Simulation summary

Calculations on Cd3Be2Te5 in Imm2, No. 44 with PBEsol+D3(BJ) (remark: doubtful: it includes the strain energy of another functional's geometry) yield a formation energy per atom of -0.2 eV atom⁻¹.
With AM05, we obtain for K2CdSnBr6 in R3, No. 146 a m_h* (harmonic average over directions) of 0.899 m_e, a G_H of 6.53 GPa, a VRH Young's modulus of 17.78 GPa, a stiffness matrix element C11 of 34.37 GPa and a stiffness matrix element C12 of 20.84 GPa.
With r²SCAN, we obtain for Mg2SnCdSe4 in C2/m, No. 12 (on the lattice of Mg2SnZnSe4) a mean NN distance of 2.746 Å and a mean distance between the cadmium site and the 6 closest atoms of 2.835 Å.
With HSE, we obtain for Y3MoSe6 in R-3, No. 148 (remark: doubtful) a maximum local spin moment of 2.450 μ_B.
Calculations on BaSr3O3 in Imm2, No. 44 (+1% biaxial strain in the (001) plane, other dimensions held) with MACE-MPA-0 (machine-learned potential) yield a total energy per atom referenced to zero strain of 1.163 meV per atom and a ⟨σ_∥⟩ (tension positive) of 0.630 GPa.
Calculations on Ba2SrCdTe4 in Imma, No. 74 (Imma order with 62% unlike pairs) with PET-OMat-S (machine-learned potential) yield a G_H of 12.12 GPa, a VRH Young's modulus of 32.05 GPa, an ω_max(Γ) of the simulation cell of 130.3 cm^-1, a total-energy difference E − E(ordered P2/m) of 10.69 meV per atom, a Poisson's ratio (Hill) of 0.323 and a longitudinal sound velocity v_l (polycrystalline) of 2.977 km/s.
Calculations on Fr3NaBrCl3 in Amm2, No. 38 with mBEEF yield a median photon energy of the optical transitions of 10.98 eV.
With MACE-MPA-0 (machine-learned potential), we obtain for HfTiNi2Ge4 in P4mm, No. 99 a G_H of 65.60 GPa, a VRH Young's modulus of 167.1 GPa, a stiffness matrix element C11 of 201.5 GPa, a stiffness matrix element C12 of 92.12 GPa, a stiffness matrix element C13 of 97.22 GPa and a stiffness matrix element C33 of 144.7 GPa.
With LDA, we obtain for RbAsCl4 in C2, No. 5 a theoretical E_g^dir of 2.981 eV.
With GGA-PBEsol, we obtain for Cd3Zn2Se5 in Imm2, No. 44 a volume of 26 Å^3/atom.
With HSE, we obtain for Pd2Cu13 in P-1, No. 2 (remark: doubtful: it includes the strain energy of another functional's geometry) a formation energy per atom of -0.1 eV atom⁻¹.
With GGA-PBEsol, we obtain for B20-type MnGe (+1.5% uniaxial strain along [001]) a volume of 13 Å^3/atom.